Computed values

| Crystal | Theory | Remark | Minimum adsorbate–surface Si–Ni distance [Å] | Shortest bond from adsorbate Si to surface Si [Å] | Minimum adsorbate–surface I–Ni distance [Å] | F–Si bond length in the adsorbate [Å] | Si–I bond length in the adsorbate [Å] |
|---|---|---|---|---|---|---|---|
| SiFI/δ-Ni2Si(100) (Ni-terminated, axes b < a < c) | rev-vdW-DF2 | an adsorbate has partly split | 2.17 | 2.88 | 2.59 | 1.61 | 2.99 |